Computed values

When an isolated pair of neutral Cs and Ta atoms (lowest electronic state found, head-on collision, by centre-of-mass energy) is calculated with scalar-relativistic ωB97M-V (remark: not checked against measurements; lacks spin-orbit coupling, which matters here), the closest-approach distance at 1 eV is 2.402 angstrom, the closest-approach distance at 3 eV is 2.172 angstrom, the closest-approach distance at 10 eV is 1.879 angstrom, the closest-approach distance at 30 eV is 1.599 angstrom and the closest-approach distance at 100 eV is 1.289 angstrom.
We ran scalar-relativistic LDA on an isolated neutral B–Tl atom pair (lowest-energy state found, zero impact parameter, as a function of c.m. collision energy) (remark: not checked against measurements) and found that its closest-approach distance at 300 eV is 0.646 angstrom, its closest-approach distance at 1000 eV is 0.4339 angstrom and its closest-approach distance at 3000 eV is 0.2834 angstrom.